Computed values

Formula & Space group & System & Theory & Remark & Result \\
\hline
gaseous InMe2(dmae) & - & name: (2-dimethylaminoethoxo)dimethylindium & G0W0@ωB97X-D3(BJ)//ωB97X-D3(BJ) & not checked against measurements & vertical ionization energy from occupied level 8 (counted from the HOMO, degenerate levels as one) 13.4 eV; vertical ionization energy from occupied level 9 (counted from the HOMO, degenerate levels as one) 13.8 eV; vertical ionization energy from occupied level 10 (counted from the HOMO, degenerate levels as one) 14.0 eV; vertical ionization energy from occupied level 11 (counted from the HOMO, degenerate levels as one) 14.7 eV; vertical ionization energy from occupied level 12 (counted from the HOMO, degenerate levels as one) 15.1 eV; vertical ionization energy from occupied level 13 (counted from the HOMO, degenerate levels as one) 16.3 eV \\
diamond (carbon) & - & silicon–vacancy complex ($\mathrm{Si_{C}}$–$\mathrm{Vac_{C}}$), charge -1, spin 1/2, about C2h symmetry, nucleus: C with 3 C at 1.51 to 1.54 Å and 1 Si at 1.98 Å, with the most spin, mean of 4 alike & r2SCAN on HSE06 geometries & in a test radical the isotropic part was over 25% off the all-electron value & ¹³C Fermi contact term a 69.2 MHz; axial component b of the carbon-13 hyperfine tensor (A∥ = a + 2b) 18.2 MHz \\
6-layer stack of BN in Ab Bc Ab Ca Ab Bc stacking & - & sites lettered from the bottom, anions in capitals & rev-vdW-DF2 & not checked against measurements & calculated band-gap energy 4.16 eV \\
bare GaN(10-10) surface & - & ordered monolayer of the phosphonic acid C4H11O3P (R-PO(OH)2 → RPO3H* + H*, R = butyl, H* on a surface anion), 3.04 molecules per nm², 1 per cell & rev-vdW-DF2 & this kind of calculation missed its lab check; such tilts were far too large; protons moved, so the layer isn't quite the equation's product & tilt angle of the tails relative to the surface normal 74 deg \\
amorphous In-Ga-O with In:Ga = 3:1 & - & O atom (bonded to 3 In and 1 Ga at 1.95 to 2.24 Å), defect-free, quenched sample 7 & r2SCAN meta-GGA & such values missed their lab check; a learned potential made the glass & electric quadrupole coupling constant C_Q of the O-17 nucleus 2.22 MHz; asymmetry parameter of the nuclear quadrupole interaction 0.86 \\
monoclinic hafnia & P2$_{1}$/c & carbon–indium complex ($\mathrm{C_{O}}$–$\mathrm{In_{Hf}}$), charge 0, spin 1/2, on the O site with 3 Hf at a mean 2.08 Å, about C1 symmetry, nucleus: O with 1 C at 1.45 Å and 2 Hf at 2.13 to 2.15 Å, 1.45 Å from the atom with the most spin & HSE06 hybrid DFT & - & smallest-magnitude principal value of the ¹⁷O hyperfine tensor 3.15 MHz; oxygen-17 hyperfine interaction tensor eigenvalue with the middle absolute value 5.48 MHz; largest-magnitude principal value of the ¹⁷O hyperfine tensor -30.9 MHz; core spin-polarisation contribution to A$_{iso}$(¹⁷O) 7.89 MHz \\
clean (111) surface of palladium & - & reacted AlEt3 (split into C2H5Al (on Pd) and 2 × C2H5 (on Pd)), coverage 0.95 per nm² & r2SCAN on r2SCAN+rVV10 geometries & other products may be lower & adsorbate-modified work function 4.40 eV \\
Mo/o-Hf$_{0.5}$Zr$_{0.5}$O$_{2}$/Mo stack in short circuit ((001)-oriented Pca2_1 film, (110)-oriented metal) & - & 8 cation planes thick, ordered alloy, bcc Mo strained to fit the film, abrupt single-domain model, polarization counted from cubic fluorite, with 1/2 N added for each outermost cation at its top interface, polarized toward the top interface & RPBE on r2SCAN+rVV10 geometries & not checked against measurements & change in electron barrier height at the top interface relative to the stoichiometric interface 0.21 eV \\
monoclinic As2Se3 & P21/c & Al on As's site, on the 4e site with 3 Se neighbours at a mean 2.42 Å & DD-RSH-CAM & a charge may not be stable; a lower state may be missing & E$_{CBM}$ - E(2-/0) 0.21 eV \\
Ga$_{2}$O$_{3}$ in the amorphous phase & - & H atom (neighbours Ga at 1.54 Å (which has 5 O), Ga at 2.13 Å (3 O); nearest O at 2.32 and 2.52 Å) at an O vacancy holding one H (charge -1; as H on metal; the missing O was bonded to 3 Ga; nearest metals Ga at 1.7 Å, Ga at 1.7 Å, Ga at 2.0 Å, Ga at 3.3 Å and Ga at 3.3 Å) & HSE06 on r2SCAN geometries & such values missed their lab check, which had only other elements; a learned potential made the glass; metals trap two of the electrons & ²H QCC (C_Q) 0.089 MHz; asymmetry parameter of the nuclear quadrupole interaction 0.01 \\
zircon-type hafnium orthosilicate & - & aluminum–fluorine complex ($\mathrm{Al_{Si}}$–$\mathrm{F_{O}}$), charge -1, spin 1/2, about Cs symmetry, nucleus: F with 1 Al at 1.74 Å and 2 Hf at 2.23 to 2.35 Å, part of the defect, 2.23 Å from the atom with the most spin & HSE06 hybrid DFT & this charge is never the stable one; in a test radical the isotropic part was over 25% off the all-electron value & isotropic ¹⁹F hyperfine coupling constant -12.2 MHz; ¹⁹F axial hyperfine parameter (A∥ − a$_{iso}$)/2 21.8 MHz \\
N vacancy close to the SiO$_{2}$/Al$_{0.25}$Ga$_{0.75}$N interface for the two polar orientations of Al$_{0.25}$Ga$_{0.75}$N & - & 3.9 Å into the Al0.25Ga0.75N from interface 1, the metal face, (0001), of Al0.25Ga0.75N against SiO2, total charge +2, reaction: H in the N vacancy → the vacancy + H on a nearby anion & r2SCAN + harmonic transition-state theory & one path at one site in one model; the products have a lower arrangement; only H's modes are counted; no tunnelling; not checked against measurements & k$_{r}$,H/k$_{r}$,D at 125 °C 4.6; k$_{r}$,H/k$_{r}$,D at 400 °C 2.5 \\
clean NiSi(010) slab (Miller indices referred to the Pnma cell with b shortest) & - & C atom (bonded to 3 H and Al) of intact adsorbed AlMeCl2, coverage 0.89 per nm² & RPBE ΔSCF on r2SCAN+rVV10 geometries & its lab check passed, but had no case like this; the thin slab distorts; the surface is metastable, as it has a lower form; at best metastable, as a reacted form is lower; a charge-transfer final state, so the main line may lie higher & binding energy of the C 1s photoemission line (zero at the Fermi level, calibrated using one measured line) 283.64 eV \\
4H-silicon carbide & P6$_{3}$mc & scandium–titanium complex ($\mathrm{Sc_{Si}}$–$\mathrm{Ti_{Si}}$), 4H polytype, charge 0, spin 1/2, on the quasi-cubic site of Si and the quasi-cubic site of Si, about C1 symmetry & HSE06 hybrid DFT & - & net spin magnetization summed over all C sites 0.87 electrons; net spin magnetization summed over all Sc sites 0.10 electrons; net spin magnetization summed over all Si sites 0.03 electrons; net spin magnetization summed over all Ti sites 0.00 electrons \\
OH⁻-driven scission of the Si–P bond of SiF$_{3}$–PH$_{2}$, a cluster model of P-doped silicon, in aqueous solution & - & 3 further explicit waters, etchant at 1 mol/L, associative path & LC-ωPBE-D3(BJ)/SMD//B3LYP-D4 & this method missed its lab check; no saddle was found, so a constrained structure stands in for it & free energy of TS1 (Si–O formation with H transfer) relative to the isolated reactants at 25 °C 39.4 kJ/mol \\
interstitial H in amorphous In-Ga-Zn oxide (In:Ga:Zn = 2:2:1) & - & 168-atom sample no. 2, Fermi level at the conduction band minimum, against ½H2 & r2SCAN meta-GGA & a learned potential made the glass; the activation energy is too high, to judge by measurements & formation plus migration energy for long-range diffusion, from the lowest-energy site, charge state +1 -0.09 eV \\
amorphous Ga-Zn-O with Ga:Zn = 5:1 & - & Ga atom (neighbours O at 1.84, 1.89 and 1.90 Å; H at 1.53 Å; nearest metal Zn at 2.83 Å; 1.53 Å from the defect) at an O vacancy holding one H (charge +1; as H on metal; the missing O was bonded to 3 Ga; nearest metals Ga at 1.7 Å, Ga at 2.7 Å, Ga at 2.8 Å, Ga at 3.1 Å and Ga at 3.4 Å) & r2SCAN ΔSCF & not checked against measurements; a learned potential made the glass; without the cell's charged background, about 0.2 eV higher per unit of positive charge & Ga 2p core-level binding energy shift relative to the Ga average in the defect-free film -0.09 eV \\
elementary step MoO$_{2}$Br$_{2}$(ads) + Si(ads) → MoO$_{2}$Br(ads) + SiBr(ads) on the Si-terminated (110) surface of Mo$_{5}$Si$_{3}$ & - & - & rev-vdW-DF2 & this method puts whole depositions too far uphill & surface reaction energy ΔE, each adsorbate in its own cell -0.52 eV \\
Rh(PF3) adsorbed on Rh(111) precovered with 6.0 P per nm² & - & 1.01 nm² cell & optB88-vdW//rev-vdW-DF2 & the same calculation in rev-vdW-DF2 missed its lab check on clean surfaces & formation energy referenced to solid Rh and gas-phase HF, PH$_{3}$ and H$_{2}$ -2.86 eV \\
AlN(10-10), with one OH on each top Al and one H on each top N & - & C atom (in C8H25HfN4; bonded to 3 H and N; one of 8 alike) of reacted Hf(NMe2)4 (split into C6H18HfN3 (on O) and C2H7N (with H from the slab, with no bond to the surface)), coverage 1.08 per nm² & r2SCAN ΔSCF on r2SCAN+rVV10 geometries & not checked against measurements; the surface is metastable, as it has a lower form; other products may be lower & C 1s binding-energy shift relative to gas-phase Hf(NMe2)4 (C bonded to 3 H and N), averaged over 8 atoms of this kind -1.02 eV; initial-state effect on the C 1s CLBE shift, referenced to C bonded to 3 H and N in Hf(NMe2)4 vapor, mean over 8 such atoms -0.18 eV; screening (final-state) component of the C 1s XPS shift relative to the 8-atom average for C bonded to 3 H and N in free Hf[N(CH3)2]4 molecules -0.84 eV \\
NH$_{2}$/NH-terminated a-Si$_{3}$N$_{4}$ (4.3 NH$_{2}$ nm⁻², 4.3 NH nm⁻²) & - & etch step (*N)SiF3 + HF(g) + HF(g) → *NH + HF(g) + SiF4(g) (HF breaking the last Si-N back bond, with a second HF as the proton's relay; once the site has reacted with 2 HF), at the Si that starts bonded to F at 1.57, F at 1.58, F at 1.59 and N at 1.68 Å, whose 1.68 Å bond breaks, 1.16 nm² cell & r2SCAN+rVV10 & one patch of a glass that a learned potential made; one site of one small amorphous model; the reference surface relaxed to a lower form; the saddle covers only a later part of the step; the surface is metastable, as it has a lower form & zero-point energy difference, transition state minus isolated reactants 0.14 eV \\
amorphous Ga-Zn-O with Ga:Zn = 1:1 & - & Ga atom (bonded to 3 O and 1 H; to 4 O without the defect; 1.80 Å from the defect) at an O vacancy holding two H (charge +2; as one H on metal and a hydroxyl; the missing O was bonded to 2 Ga and 1 Zn; nearest metals Ga at 1.9 Å, Ga at 1.9 Å, Ga at 3.5 Å, Zn at 3.8 Å and Ga at 3.8 Å) & r2SCAN meta-GGA & not checked against measurements; a learned potential made the glass; includes a lasting rearrangement of the glass; without the cell's charged background, about 0.2 eV higher per unit of positive charge; with the core hole its sign may differ & initial-state Ga 1s core-level binding energy shift relative to the Ga average in the defect-free film 0.92 eV; ΔE$_{B}$(Ga 1s, initial state) with respect to the same site in the defect-free cell 0.71 eV \\
reaction NiCp(NO)* → Ni(cyclo[CCHCHCHCH])(NO)* + H* on Ni-terminated δ-Ni2Si(100) (axes b < a < c) precovered with 7.6 H per nm² & - & 1.05 nm² cell & RPBE//rev-vdW-DF2 & the layer rearranges into a higher form than its reference, and a lower one may exist; the barrier may be too high, as the path starts above the reactants' lowest state & E$_{TS}$ − E$_{IS}$, with the adsorbed reactant as initial state 1.54 eV \\
cubic gallium(III) arsenide & - & gallium–nitrogen complex ($\mathrm{Ga_{As}}$–$\mathrm{N_{As}}$), charge 0, spin 1, about Cs symmetry, nucleus: Ga with 3 As at 2.46 to 2.47 Å and 1 Ga at 2.48 Å, 2.48 Å from the atom with the most spin & DD-PBE0 on HSE06 geometries & the ground state is unsure & N↑ − N↓ in the atom's Voronoi cell 0.076 electrons \\